DFT results

## Ta₄Nb₂C₅ (C2/m)
DFT (r2SCAN) results
formation enthalpy: -0.71 eV per atom

## Mo₃Re₂Si₃ (I4/m)
DFT (r2SCAN) results
formation enthalpy: -0.29 eV per atom

## YTc₃Si₂ (Amm2), spin-paired calculation
r2SCAN+rVV10 results
formation enthalpy: -0.49 eV per atom

## Ca₃Zr₄TaN₈ (R3̄m)
DFT (r2SCAN) results
formation enthalpy: -1.69 eV per atom

## CsNbWO₆ (Cc)
DFT (r2SCAN) results
formation enthalpy: -2.65 eV per atom

## WO2F (P3121)
DFT (r2SCAN) results
formation enthalpy: -2.47 eV per atom

## Mg₁₃HgSi₇ (R3)
DFT (r2SCAN) results
formation enthalpy: -0.16 eV per atom

## Pb₄MgSe₅ (I4)
r2SCAN+rVV10 results
formation enthalpy: -0.80 eV per atom

## Li3P (Fm-3m)
DFT (r2SCAN) results
formation enthalpy: -0.76 eV per atom

## Ba₄AlTaO₈ (P2₁/c)
DFT (r2SCAN) results
formation enthalpy: -3.20 eV per atom

## AlSi₂P (R3m)
hybrid DFT (HSE06) results
formation enthalpy: -0.32 eV per atom

## FeNiPd2 (P4/mmm)
DFT (r2SCAN) results
formation enthalpy: -0.11 eV per atom

## La₂Po₅O₁₃ (I4̄m2)
hybrid DFT (HSE06) results
formation enthalpy: -1.46 eV per atom

## GaSiCN (P3m1)
hybrid DFT (HSE06) results
formation enthalpy: -0.42 eV per atom

## SiB₈O₈F₁₂ (P1)
DFT (r2SCAN) results
formation enthalpy: -2.86 eV per atom

## pyrite-type OsTe₂
DFT (r2SCAN) results
formation enthalpy: -0.13 eV per atom

## Rh₄Pd₄Ge (I4/mmm)
DFT (r2SCAN) results
formation enthalpy: -0.05 eV per atom

## Co₈As (I4/mmm)
DFT (r2SCAN) results
formation enthalpy: 0.06 eV per atom

## Bi₂Ti₄O₁₁ (C2/c)
hybrid DFT (HSE06) results
formation enthalpy: -2.61 eV per atom

## WCl₃ (P6₃/mcm)
r2SCAN+U+rVV10 results
formation enthalpy: -1.05 eV per atom

## AlGe₂ (Pmma)
DFT (r2SCAN) results
formation enthalpy: 0.10 eV per atom

## Cs₂HgCd₄SnSe₈ (C2/c)
r2SCAN+rVV10 results
formation enthalpy: -0.82 eV per atom

## Cu₂CdGeSeS₃ (Cm)
DFT (r2SCAN) results
formation enthalpy: -0.49 eV per atom

## Sc₂H₂S (P6₃/mmc)
DFT (r2SCAN) results
formation enthalpy: -1.32 eV per atom